Simulation summary

monoclinic BaSb₃ (P2₁/c) was studied in r2SCAN, where its density ρ equals 5.584 g/cc, its mean NN distance equals 3.030 Å, its lattice parameter a equals 7.150 Å, its cell length b equals 8.309 Å, its cell length c equals 10.37 Å and its lattice parameter β (conventional cell) equals 103.9 °. WTi2Al3 (Amm2) (+2.4% uniaxial strain along [001], other dimensions held) was studied in rSCAN, where its mean density of states in a window of roughly ±0.2 eV centred on EF equals 0.657 states/eV per atom. tetragonal WCu₇ (I4/mmm) was studied in EAM (force field), where its C44 equals 81.94 GPa, its Poisson's ratio (Voigt–Reuss–Hill average) equals 0.380, its isotropic aggregate VP equals 3.968 km s⁻¹, its vt (polycrystal) equals 1.743 km s⁻¹ and its Debye temperature derived from elastic moduli equals 248.3 K. rhombohedral Y₂IrCo₃ (R3̄m) was studied in PBEsol (remark: doubtful: it relaxed to a cell whose proportions differ from the given one's by over 8%), where its V/N equals 15.3 Å³ per atom. tetragonal LiCd₂GaTe₄ (I4̄) was studied in r2SCAN, where its wavenumber of the lowest-lying optical phonon at the Brillouin zone centre (negative if imaginary) equals 41.38 cm^-1. orthorhombic SiCl₂F₃I (Cmce) was studied in HSE06+D3(BJ), where its computed Eg (direct) equals 3.831 eV and its hole effective mass (harmonic mean over directions) equals 1.331 m₀. Within PBEsol, monoclinic TiHf₂NbO₈ (Cm) ([001] axis strained uniaxially by -1.2%) is found to have a V/N of 12.9 Å³ per atom. Within PBEsol+DMFT, tetragonal Fe₄CoMn₃ (P4/mmm) is found to have a maximum PM-phase persistent d-shell moment of 0.839 Bohr magnetons, a largest instantaneous d-shell moment m_inst of 2.172 Bohr magnetons and a m*/m_band of 1.936. Within PBEsol, tetragonal Sr₂CoBiO₆ (I4/m) is found to have a lattice parameter a of 5.582 Å, a cell length c of 8.173 Å, a density ρ of 7.031 g/cc and a mean NN distance of 2.054 Å. Within vdW-DF3-opt2, monoclinic Sc₃CuPd (P2/m) is found to have a V/N of 19.8 Å³ per atom. CsRb2Au3Sb2 (R-3m) was studied in PBEsol, where its me* equals 0.26 m₀. Within r2SCAN, trigonal Sr₃Ag₂Zn₂As₄ (P3̄m1) is found to have a V/N of 24.1 Å³ per atom.